| crystal | symmetry | case | theory | remark | result |
|---|---|---|---|---|---|
| WMoO6 | - | sheet, +0.75% biaxial strain in its plane | DFT-PBEsol | - | energy difference ΔE with respect to the unstrained lattice 0.876 meV atom⁻¹; average in-plane stress (tensile positive) 1.618 N/m |
| Li2TiWO6 | R3 | uniaxial [0001] strain of +1.2% | DFT-PBE | - | energy difference ΔE with respect to the unstrained lattice 0.858 meV atom⁻¹; σ_uniaxial (tensile > 0) 2.290 GPa |
| Cd2ZnTe3 | Imm2 | uniaxial ε_[001] = +1.5%, ε⊥ = 0 | bond-order (force field) | - | energy difference ΔE with respect to the unstrained lattice 1.329 meV atom⁻¹; σ_uniaxial (tensile > 0) 0.887 GPa |
| NbWSi4 | C2/m | +1.5% uniaxial strain along [010] | PET-OMAD-S (machine-learned potential) | - | energy difference ΔE with respect to the unstrained lattice 2.502 meV atom⁻¹; σ_uniaxial (tensile > 0) 3.805 GPa |
| GaAlN2 | Cm | +1% biaxial strain in the (100) plane | PET-OMat-S (machine-learned potential) | - | energy difference ΔE with respect to the unstrained lattice 2.530 meV atom⁻¹; mean in-plane stress σ∥ (positive = tensile) 3.559 GPa |
| PdNiGe2 | P21/m | -3% biaxial strain in the (001) plane | SevenNet-l3i5 (machine-learned potential) | - | energy difference ΔE with respect to the unstrained lattice 5.819 meV atom⁻¹; mean in-plane stress σ∥ (positive = tensile) -2.159 GPa |
| TiMoN | I41md | uniaxial [100] strain of -2.4% | PET-MAD-S 1.6 (machine-learned potential) | - | energy difference ΔE with respect to the unstrained lattice 8.607 meV atom⁻¹; σ_uniaxial (tensile > 0) -9.463 GPa |
| ordered Mg0.5Zn0.5O | P3m1 | uniaxial [0001] strain of -1% | rigid-ion Morse (force field) | - | energy difference ΔE with respect to the unstrained lattice 0.250 meV atom⁻¹; σ_uniaxial (tensile > 0) -0.636 GPa |
| SrAuSi3 | I4mm | (001) in-plane biaxial strain of +1.5% | DFT-r2SCAN | doubtful | energy difference ΔE with respect to the unstrained lattice 4.244 meV atom⁻¹ |
| In2GaAlSb4 | P-4m2 | +2% uniaxial strain along [001] | PBE+D3(BJ) | - | energy difference ΔE with respect to the unstrained lattice 1.747 meV atom⁻¹; σ_uniaxial (tensile > 0) 0.901 GPa |
| HfSi2O6 | C222 | (100) in-plane biaxial strain of -2.4% | DFT-PBEsol | - | energy difference ΔE with respect to the unstrained lattice 9.491 meV atom⁻¹; mean in-plane stress σ∥ (positive = tensile) -3.445 GPa |
| B1 silver monochloride | - | uniaxial [001] strain of -1.6% | DFT-PBE | - | energy difference ΔE with respect to the unstrained lattice 0.418 meV atom⁻¹; σ_uniaxial (tensile > 0) -0.380 GPa |
| Ga3AlAs3Sb | Cm | sheared by +3.6% between the [010] and [100] axes | DFT-PBEsol | - | energy difference ΔE with respect to the unstrained lattice 3.022 meV atom⁻¹; shearing stress (τ) 1.106 GPa |
| Cs2LiVO4 | Cmc21 | +2% biaxial strain in the (001) plane | SevenNet-l3i5 (machine-learned potential) | - | energy difference ΔE with respect to the unstrained lattice 2.589 meV atom⁻¹; mean in-plane stress σ∥ (positive = tensile) 0.999 GPa |
| GaTe (gallium monotelluride) | - | nanosheet, uniaxial ΔL/L0 = +1% along the in-plane direction orthogonal to a shortest lattice vector | PBEsol+D3(BJ) | - | energy difference ΔE with respect to the unstrained lattice 0.738 meV atom⁻¹; uniaxial membrane stress (negative in compression) 0.597 N/m |
| ordered Sn0.25Ge0.75Se | Cm | sheared by +4.5% between the [001] and [010] axes | DFT-PBEsol | - | energy difference ΔE with respect to the unstrained lattice 8.437 meV atom⁻¹; shearing stress (τ) 2.789 GPa |
| ordered Ge0.5Sn0.5Se2 | - | nanosheet, biaxial in-plane strain ε = +1.6% | PET-OMAD-S (machine-learned potential) | - | energy difference ΔE with respect to the unstrained lattice 5.311 meV atom⁻¹; average in-plane stress (tensile positive) 1.287 N/m |
| Sb4Se2STe3 | Cm | (010) in-plane biaxial strain of +1.5% | PET-MAD-S 1.6 (machine-learned potential) | doubtful: it relaxed to a cell whose proportions differ from the given one's by over 8% | energy difference ΔE with respect to the unstrained lattice 1.318 meV atom⁻¹; mean in-plane stress σ∥ (positive = tensile) 0.413 GPa |
| InAlO3 | R3c | uniaxial [1-100] strain of +2% | SevenNet-0 (machine-learned potential) | - | energy difference ΔE with respect to the unstrained lattice 3.059 meV atom⁻¹; σ_uniaxial (tensile > 0) 4.586 GPa |
| SiO2 | P6222 | +3% biaxial strain in the (10-10) plane, other dimensions held | MACE-MPA-0 (machine-learned potential) | - | energy difference ΔE with respect to the unstrained lattice 24.24 meV atom⁻¹; mean in-plane stress σ∥ (positive = tensile) 8.795 GPa |
| CrMoB8 | C2/m | (010) in-plane biaxial strain of +2% | PET-OMat-S (machine-learned potential) | - | energy difference ΔE with respect to the unstrained lattice 13.86 meV atom⁻¹; mean in-plane stress σ∥ (positive = tensile) 13.36 GPa |
| rock-salt ZnO | Fm-3m | -0.8% biaxial strain in the (001) plane | PET-OMat-S (machine-learned potential) | - | energy difference ΔE with respect to the unstrained lattice 0.716 meV atom⁻¹; mean in-plane stress σ∥ (positive = tensile) -1.411 GPa |
| ordered WS1.5Se0.5 | P3m1 | +1% (0001) biaxial strain, out-of-plane dimension fixed | GFN1-xTB (tight binding) | - | energy difference ΔE with respect to the unstrained lattice 2.493 meV atom⁻¹; mean in-plane stress σ∥ (positive = tensile) 2.253 GPa |
| zinc-blende GaAs | F-43m | +1.6% uniaxial strain along [110], other dimensions held | DFT-PBE | - | energy difference ΔE with respect to the unstrained lattice 2.165 meV atom⁻¹; σ_uniaxial (tensile > 0) 1.773 GPa |